DFT results

formula  space group  method  formation energy per atom [eV per atom]
Al₂InBSb₄  #38  BEEF-vdW  0.16
AlHg₂AgSe₄  #121  HSE06 hybrid DFT  -0.54
Ge₈Si₇C  #160  DFT (PBEsol)  0.18
Ba₄B₂O₆BrCl  #156  r2SCAN meta-GGA  -3.02